HISS run on alpha-quartz O2Si, defect pair of hydrogen in an interstitial position and the silicon vacancy (H_i–V_Si), spin moment 1 μB at q = 0, 0 μB at q = -1, metastable structure at q = 0 and -1 (remark: such barriers missed their lab check, and real ones can be far lower) finished: electron capture barrier E_b (classical, CCD, initial charge state q = 0) = 2.39 eV, Marcus activation energy for electron capture by the defect in charge state 0 = 2.00 eV, nonradiative hole capture barrier in the Marcus approximation, charge state -1 before capture = 0.58 eV
r²SCAN run on wurtzite GaN, defect pair of an arsenic-for-nitrogen substitution and an arsenic-for-nitrogen substitution (AsN–AsN), total spin moment of 0 μB in the +2 charge state and 1 μB in the +1 charge state (remark: such barriers missed their lab check, and real ones can be far lower) finished: electron capture barrier E_b (classical, CCD, initial charge state q = +2) = 0.28 eV, Marcus activation energy for electron capture by the defect in charge state +2 = 0.37 eV, classical activation energy for hole capture at charge +1, from the CC diagram = 0.01 eV, nonradiative hole capture barrier in the Marcus approximation, charge state +1 before capture = 0.02 eV
HISS run on monoclinic HfO2 (space group P21/c), defect pair of hydrogen in an interstitial position and an yttrium-for-hafnium substitution (H_i–Y_Hf), total spin moment of 0 μB in the 0 charge state and 1 μB in the -1 charge state (remark: one charge is never the lowest (negative U); from an extrapolated curve; such barriers missed their lab check, and real ones can be far lower) finished: electron capture barrier E_b (classical, CCD, initial charge state q = 0) = 0.14 eV, Marcus activation energy for electron capture by the defect in charge state 0 = 0.16 eV
HISS run on α-Al2O3, defect pair of the oxygen vacancy and a fluorine-for-oxygen substitution (VO–FO), total spin moment of 1 μB in the 0 charge state and 0 μB in the -1 charge state (remark: such barriers missed their lab check, and real ones can be far lower) finished: electron capture barrier E_b (classical, CCD, initial charge state q = 0) = 0.01 eV, Marcus activation energy for electron capture by the defect in charge state 0 = 0.01 eV
HISS run on ordered Hf0.5Zr0.5O2 (space group Pc), defect pair of the zirconium vacancy and the oxygen vacancy (VZr–VO), 1Hf+2Zr-coordinated O site (mean 2.11 Å), net spin polarization 0 μB in the 0 charge state and 1 μB in the -1 charge state (remark: one charge is never the lowest (negative U); the carrier changes its orbital on the way; one vibration describes it poorly; the host also self-traps holes; such barriers missed their lab check, and real ones can be far lower) finished: classical activation energy for hole capture at charge -1, from the CC diagram = 0.22 eV
DD-r²SCAN run on beta-N4Si3, defect pair of hydrogen in an interstitial position and hydrogen in an interstitial position (H_i–H_i), N↑ − N↓ equivalent to 1 μB at q = -1 and 0 μB at q = -2, higher-lying local minimum at q = -2 (remark: one charge is never the lowest (negative U); a lower electronic state was found; the pair isn't bound at some charges; such barriers missed their lab check, and real ones can be far lower) finished: electron capture barrier E_b (classical, CCD, initial charge state q = -1) = 0.15 eV, Marcus activation energy for electron capture by the defect in charge state -1 = 0.14 eV, nonradiative hole capture barrier in the Marcus approximation, charge state -2 before capture = 2.45 eV
r²SCAN run on monoclinic O2Zr, lead-for-zirconium substitution (PbZr), total spin moment of 0 μB in the 0 charge state and 1 μB in the -1 charge state (remark: one charge is never the lowest (negative U); the host also self-traps holes; such barriers missed their lab check, and real ones can be far lower) finished: classical activation energy for hole capture at charge -1, from the CC diagram = 0.67 eV, nonradiative hole capture barrier in the Marcus approximation, charge state -1 before capture = 0.54 eV
DD-r²SCAN run on β-Ga2O3 (space group C2/m), defect pair of the gallium vacancy and a hafnium-for-gallium substitution (VGa–HfGa), 4-fold O-coordinated Ga site (mean distance 1.84 Å) and 4-fold O-coordinated Ga site (mean distance 1.84 Å), total magnetic moment 2 μB for q = 0 and 1 μB for q = -1 (remark: it has rearranged away from the named sites; one charge is never the lowest (negative U); from an extrapolated curve; such barriers missed their lab check, and real ones can be far lower) finished: electron capture barrier E_b (classical, CCD, initial charge state q = 0) = 0.39 eV
r²SCAN run on cubic O3Y2 (space group Ia-3), cobalt-for-yttrium substitution (CoY), Y sublattice position coordinated by 6 O atoms, mean separation 2.28 Å, total spin magnetization 3 μB (charge state -1), 2 μB (charge state -2), metastable state of the -1 defect (remark: a real capture probably passes through an excited state; one vibration describes it poorly; the carrier changes its orbital on the way; the host also self-traps holes; from an extrapolated curve; such barriers missed their lab check, and real ones can be far lower) finished: classical activation energy for hole capture at charge -2, from the CC diagram = 1.87 eV, nonradiative hole capture barrier in the Marcus approximation, charge state -2 before capture = 1.08 eV
HSE run on diamond cubic Si, defect pair of carbon in an interstitial position and a substitutional boron atom (C_i–B_Si), total spin moment of 0 μB in the +1 charge state and 1 μB in the 0 charge state (remark: one vibration describes it poorly; from an extrapolated curve; such barriers missed their lab check, and real ones can be far lower) finished: electron capture barrier E_b (classical, CCD, initial charge state q = +1) = 0.50 eV
HSE run on wurtzite AlN (space group P63mc), gold-for-aluminum substitution (AuAl), total spin moment of 1 μB in the -1 charge state and 0 μB in the -2 charge state (remark: the carrier changes its orbital on the way; such barriers missed their lab check, and real ones can be far lower) finished: electron capture barrier E_b (classical, CCD, initial charge state q = -1) = 1.85 eV, Marcus activation energy for electron capture by the defect in charge state -1 = 1.72 eV, nonradiative hole capture barrier in the Marcus approximation, charge state -2 before capture = 1.54 eV
HISS run on cubic In2O3, arsenic-for-oxygen substitution (AsO), N↑ − N↓ equivalent to 0 μB at q = +3 and 1 μB at q = +2, higher-lying local minimum at q = +3 (remark: it has rearranged away from the named sites; a lower electronic state was found; one charge is never the lowest (negative U); one vibration describes it poorly; from an extrapolated curve; such barriers missed their lab check, and real ones can be far lower) finished: electron capture barrier E_b (classical, CCD, initial charge state q = +3) = 0.41 eV, Marcus activation energy for electron capture by the defect in charge state +3 = 0.22 eV
DD-r²SCAN run on hexagonal La2O3 (space group P-3m1), Sn on La's site, net spin 1 μB at charge 0 and 0 μB at charge -1 (remark: one charge is never the lowest (negative U); such barriers missed their lab check, and real ones can be far lower) finished: electron capture barrier E_b (classical, CCD, initial charge state q = 0) = 0.51 eV, Marcus activation energy for electron capture by the defect in charge state 0 = 0.41 eV